{"compound": "decomposition of surface-bound N₂ to 2 surface-bound nitrogen atoms on the Mo(321) facet", "method": "RPBE//rev-vdW-DF2", "activation barrier from the adsorbed reactant [eV]": 0.23, "energy of the transition state relative to the gas-phase reactant [eV]": -0.76}
{"compound": "a-HfO₂ with a surface OH coverage of 6.7 per nm²", "system": "inhibitor layer of hexafluoroacetylacetone (enol) (bound by Hhfac + OH* → C5HO2F6* + H2O), 1.19 nm² of surface per supercell", "method": "HSE06-D3(BJ)//r²SCAN+rVV10", "remark": "r2SCAN+rVV10 missed its lab check on layers' densities and losses; one patch of a glass that a learned potential made", "reaction energy per added molecule (from 0 to 0.8 per nm²) [eV]": -0.87, "reaction energy per added molecule (from 0.8 to 1.7 per nm²) [eV]": -0.80, "reaction energy per added molecule (from 1.7 to 2.5 per nm²) [eV]": -0.42, "reaction energy per added molecule (from 2.5 to 3.3 per nm²) [eV]": 0.84}
{"compound": "clean Ir(111) surface", "system": "surface Ir atom (bonded to H and 9 Ir, and to Si of the adsorbate; 0.2 Å above the adsorbate-free surface's top heavy atom) beside reacted SiH2 (split into SiH (on Ir) and H (on Ir)), coverage 0.98 × 10¹⁴ cm⁻²", "method": "r²SCAN+rVV10", "remark": "other products may be lower", "bond length Ir-H [Å]": 1.60, "shortest bond length Ir-Ir [Å]": 2.68, "longest bond length Ir-Ir [Å]": 2.87, "bond length Ir-Si (to the adsorbate) [Å]": 2.36}
{"compound": "arsenic substituted for one aluminum atom 5.5 Å beneath the aluminum-terminated (110) surface of gamma TiAl", "system": "reference cell for Miller indices: 4 atoms", "method": "r²SCAN+rVV10 on rescaled rev-vdW-DF2 geometries", "remark": "the same calculation in rev-vdW-DF2 missed its lab check on pure metals; the slab may have a lower magnetic state", "substitution energy (As taken from gaseous AsH3 minus 3/2 H2, Al returned to solid Al) [eV]": -0.99}
{"compound": "the aqueous equilibrium [WOF4(OH)]⁻ + HF ⇌ [WOF5]⁻ + H2O", "method": "r²SCAN-D4/SMD//B3LYP-D4 with no outer waters", "remark": "not checked against measurements, and ωB97M-V/SMD's mean absolute error on binding constants is 8.1 log units", "log10 of the equilibrium constant at 25 °C": 3.8}
{"compound": "a-SiO₂ with a surface OH coverage of 4.1 per nm²", "system": "hexamethyldisilazane adsorbed, 1.45 nm² supercell, gas pressure 10 Pa", "method": "transition-state theory on rev-vdW-DF2//r²SCAN+rVV10", "remark": "not checked against measurements; one patch of a glass that a learned potential made; the reference surface relaxed to a lower form; the slab has a lower form", "log10 of the equilibrium fractional coverage by the intact molecule, ignoring reactions (250 °C)": -4.9}
{"compound": "gas-phase reaction TaI4 → TaI3 + I", "method": "optB88-vdW//PBE0-D3(BJ)", "remark": "not checked against measurements", "reaction enthalpy at 298 K [kJ/mol]": 309.3}
{"compound": "In-Ga-Zn oxide (amorphous, 1:2:1 metal atomic ratio)", "system": "O atom (bonded to 1 In, 1 Ga and 2 Zn; 3.40 Å from the defect) at an O vacancy holding one H (charge +1; as H on metal; the missing O was bonded to 1 In, 2 Ga and 1 Zn; nearest metals Zn at 1.9 Å, In at 2.0 Å, Ga at 2.4 Å, Ga at 2.9 Å and Ga at 3.2 Å)", "method": "LAK on r²SCAN geometries", "remark": "such values missed their lab check; a learned potential made the glass; includes a lasting rearrangement of the glass", "quadrupole coupling C_Q of ¹⁷O [MHz]": 3.12}